DFT results

r2SCAN+U run on NeCoF3 (Cmmm) finished: atomic volume = 11.2 Å3/atom
r2SCAN run on CsRuF₃ (Pm3̄m) finished: total magnetic moment per atom = 0.00 μ_B/atom